Computed values

GaNbF8 [Cmmm] by PBEsol → heat of formation -2.82 eV atom⁻¹
NbCoSe2 [P-4m2] by rVV10 → magnetic moment 0.10 μB/atom
NiFe [Pm-3m] by PBEsol (remark: without LO-TO splitting) → highest optical phonon frequency at Γ 221 cm⁻¹
RuCu4Al2 [I4mm] by r2SCAN → heat of formation 0.08 eV atom⁻¹
Al4GaN5 [I-4] by HSE06 → calculated band gap 4.62 eV
Mg2Zn2S3Se [C2/m] by r2SCAN (remark: doubtful: it includes the strain energy of another functional's geometry) → heat of formation -1.14 eV atom⁻¹
Ag8Ni [I4/mmm], -1.5% (001) biaxial strain by EAM (force field) → E(ε) − E(0) 2.345 meV per atom, mean in-plane normal stress in the tension-positive convention -1.569 GPa
Re3Pb [P4mm], lattice parameters set to Mn3Pb values by r2SCAN → DOS near E_F (about ±0.4 eV) 0.743 states/eV per atom
TaRu4NiAl2 [R-3m] by r2SCAN → DOS near E_F (about ±0.2 eV) 0.495 states/eV per atom
Ta2NbAl5 [I4/mmm] by HSE06 → calculated band gap 0.00 eV
NaC9H7O7 [P-1], -1.5% uniaxial deformation along [001] by r2SCAN → static dielectric constant 4.3
Fe5Co4Si3 [Imm2] by r2SCAN → magnetic moment 1.34 μB/atom
In4Ga2Te3Se3 [P3m1], +1.2% (0001) biaxial strain by r2SCAN+D3(BJ) → E(ε) − E(0) 2.156 meV per atom, mean in-plane normal stress in the tension-positive convention 0.947 GPa
Hg2GeSiAs4 [P1] by PET-OMAD-S (machine-learned potential) → heat of formation 0.08 eV atom⁻¹
MgS [P63mc], started as P63mc by r2SCAN → static dielectric constant 6.3 [expt.: MgS (rock salt, Fm-3m): static permittivity 11]
orthorhombic YCrO3 by PET-OMat-S (machine-learned potential) (remark: not the ground state) → mean atomic volume 11.4 Å3/atom
Ni2AgCu2In [P-6m2] by PBEsol → reflectance R at λ = 589 nm 56.75 %, real part of the complex refractive index at 589 nm 2.220, 589 nm extinction coefficient 3.188, real part of the complex refractive index at 193 nm 1.173, 193 nm extinction coefficient 1.938
NbReS4 [R3m] by rev-vdW-DF2 → DOS near E_F (about ±0.2 eV) 0.677 states/eV per atom
Na3LiGa4C4 [P-6m2] by PBEsol (remark: without LO-TO splitting) → highest optical phonon frequency at Γ 723 cm⁻¹
RbCrSe2 [C2/c] by HSE06 (remark: doubtful: it relaxed to a cell whose proportions differ from the given one's by over 8%) → largest local magnetic moment (spin contribution) 2.988 Bohr magnetons
C16H22O8 [P-1] by MACE-MPA-0+D3(BJ) (machine-learned potential) → G_VRH 5.57 GPa, Hill Young's modulus E_H 14.79 GPa, ν (Hill average) 0.327
HgAsSb [P3m1], +2% biaxial strain in the (0001) plane by MS2 (remark: doubtful) → E(ε) − E(0) 0.558 meV per atom
TiMnTe4 [C2/m] by rev-vdW-DF2 → DOS near E_F (about ±0.2 eV) 0.634 states/eV per atom, spin polarisation of the electronic states near the Fermi level 3.61 %, largest local magnetic moment (spin contribution) 2.921 Bohr magnetons
V2FeNi3 [P4/mmm] by HSE06 → magnetic moment 0.60 μB/atom